Simulation summary

## Cu2BiInSe4 (space group I-42m), Ti substituting for Bi (TiBi), 1 of 4 replaced
HSE06+SOC results
net spin moment of the cell: 1.001 μB
largest spin moment on one atom: 0.874 μB
largest orbital moment on one atom, in size: 0.009 μB

## Ta3W5 (space group P4/mmm), (110) surface, 6.8 Å film
DFT (PBEsol) results
density of states within about 0.2 eV of the Fermi level: 0.925 states/eV per atom

## ScAlGe(100) surface (space group C2/m), 12.3 Å thick layer
HSE12+SOC results
density of states within about 0.2 eV of the Fermi level: 0.376 states/eV per atom

## CsNa2Bi(110) surface (space group Fm-3m), 8.6 Å thick layer
hybrid DFT (HSE06) results
remark: doubtful: the gap is so narrow that the bands may be crossed or inverted
calculated band gap: 0.06 eV

## MnPt5 (space group C2/m)
DFT (r2SCAN) results
remark: not the ground state
mean distance from Pt to its 12 nearest neighbours: 2.778 Å

## ordered In0.4Al0.6P (space group C2)
DFT (r2SCAN) results
hole mass (harmonic mean over directions): 0.312 m_e
shear modulus (Hill average): 44.12 GPa
Young's modulus (Hill average): 112.1 GPa
Poisson's ratio (Hill average): 0.270
Vickers hardness (empirical estimate): 6.663 GPa

## Cs4BeP2(10-10) surface (space group R-3m), 5.2 Å thick layer
HISS+SOC results
calculated smallest direct gap: 0.469 eV

## SrPt2In3(110) surface (space group Cmcm), 20.2 Å thick layer
PET-MAD-S 1.6 (machine-learned potential) results
surface energy: 0.89 J/m²

## TiSn3S2Se6, Te substituting for S (next to 2 Sn and 1 Ti) in a sheet, 25% Te
DFT (r2SCAN) results
remark: doubtful
ionization potential: 6.09 eV

## V2PdAg (space group C2/m)
MACE-MPA-0 (machine-learned potential) results
bulk modulus: 148 GPa

## VGaO2(11-20) surface (space group R-3m), 6.9 Å thick layer
r2SCAN+rVV10 results
density of states within about 0.2 eV of the Fermi level: 0.519 states/eV per atom

## BaMg2Au(001) surface (space group Cmcm), 12.6 Å thick layer
r2SCAN+SOC results
density of states within about 0.2 eV of the Fermi level: 0.577 states/eV per atom